Computed values

We ran r2SCAN+U on Fe<sub>3</sub>OF<sub>5</sub> (P1, no. 1) and found that its heat of formation is -2.36 eV atom⁻¹.
We ran r²SCAN on Y<sub>2</sub>Pt<sub>4</sub>Al<sub>3</sub>Ge (P-4m2, no. 115) and found that its ρλ along the worst axis is 70.4 ×10⁻¹⁶ Ω m².